First-principles data

- wurtzite gallium nitride (space group P6₃mc, no. 186), Nᵢ-Sc_Ga associate, charge +1, spin 1, about Cs symmetry, nucleus: Ga with 4 N at 1.92 to 1.96 Å, 4.51 Å from the atom with the most spin, mean of 2 alike: DD-PBE0 on HSE06 geometries quadrupole coupling eQVzz/h of ⁶⁹Ga -6.87 MHz, net spin on the atom (in its Voronoi cell) 0.003 electrons
- beta-gallium oxide (space group C2/m, no. 12), V_O-Ca_Ga associate, charge +2, spin 1/2, on the Ga site with 4 O at a mean 1.84 Å and the O site with 3 Ga at a mean 1.91 Å, about C1 symmetry, nucleus: Ga with 4 O at 1.81 to 1.90 Å, 1.9 Å from the atom with the most spin: HSE06 hybrid DFT quadrupole coupling eQVzz/h of ⁶⁹Ga 31.3 MHz, field-gradient asymmetry η 0.38, net spin on the atom (in its Voronoi cell) -0.007 electrons, net s spin on the atom (in its PAW sphere) -0.004 electrons, net p spin on the atom (in its PAW sphere) -0.010 electrons, net d spin on the atom (in its PAW sphere) 0.004 electrons